DFT results

Ti3Cu2O (P4132), neutral O interstitial, 24-atom cell by DFT-r2SCAN → max. displacement of host atoms 0.319 Å
Sc₃Ir₂Zn (No. 123), (101) slab, 6.1 Å film by HSE12 → WF 3.50 eV
La₂Pd₅P₂ (No. 123) by HISS → N(E) within ~0.4 eV of E_F 0.178 states/eV per atom
La₅Ru₂Sn (No. 69), neutral Ru antisite on the La site (site 3 of 3), 32-atom cell by HISS → N(E) within ~0.4 eV of E_F 0.612 states/eV per atom
Ag₂ZnAsSe₃S (No. 1) by DFT-r2SCAN → average nearest-neighbor distance around Se (CN = 4) 2.562 Å
HfTaS₂Te₂ (No. 156), neutral Ta self-interstitial, 24-atom cell by vdW-DF-C09 → N(E) within ~0.4 eV of E_F 0.374 states/eV per atom
Ba₂Ca₇ (No. 162) by DFT-PBEsol → N(E) within ~0.4 eV of E_F 1.341 states/eV per atom
KCaBiI₆ (No. 149) by DFT-HSE06 → lattice parameter a 7.998 Å, lattice parameter c 7.798 Å, ρ 4.035 g cm⁻³, average nearest-neighbor distance 3.151 Å, shortest interatomic distance 3.088 Å
Mg₄HgPbSe₄Te₂ (No. 8) by SevenNet-0 (machine-learned potential) → compression modulus 37 GPa
orthorhombic bismuth manganite, (100) slab, 11.2 Å film by DFT-r2SCAN → average nearest-neighbor distance 1.994 Å, film thickness measured between the outermost atomic centers 10.41 Å, shortest interatomic distance 1.829 Å
YScTe (No. 129), (100) slab, 12.6 Å film by DFT-r2SCAN → N(E) within ~0.2 eV of E_F 0.850 states/eV per atom
Ba₂LaFeO₆ (No. 225) by DFT-r2SCAN (remark: not the ground state) → largest single-site spin moment (m_max) 2.561 μ_B
wurtz-stannite Ag₂CdGeS₄ by DFT-PBEsol → atomic volume 22.3 Å^3/atom
Ca₃InO (No. 221), neutral In vacancy, 35-atom cell, from the pure elements by DFT-PBEsol → formation energy 1.68 eV
PtAu₄Cu₅ (No. 123), (110) slab, 7.9 Å film by DFT-r2SCAN (remark: doubtful) → N(E) within ~0.2 eV of E_F 0.346 states/eV per atom
AuCu₂ (No. 141), (001) slab, 17.2 Å film by HISS (remark: doubtful) → N(E) within ~0.2 eV of E_F 0.278 states/eV per atom